Simulation summary

GGA-PBEsol gives a sheet of In3AlGa2Se6 (remark: doubtful) an ionization potential of 6.08 eV.

PBE0@PBE predicts that a 2D sheet of InSe has an ionization potential of 6.13 eV.

LDA predicts that a 2D sheet of MoS2 (uniaxial strain of -1% parallel to the shortest primitive vector) has an ionization potential of 6.19 eV.

r2SCAN+D3(BJ) gives a 2D sheet of SbInSeTe2 (remark: doubtful) an ionization potential of 4.97 eV.